Simulation summary

When Al(C₂H₅)₃Cl* → Al(C₂H₅)₂Cl* + C₂H₅* on Al/Ru-terminated RuAl(110) is calculated with r2SCAN+rVV10//rev-vdW-DF2 (remark: the same calculation in rev-vdW-DF2 missed its lab check; a bond is so stretched that an adsorbate may be little more than its pieces; the slab's lower magnetic state isn't used), the activation energy from the adsorbed reactant is 0.54 eV.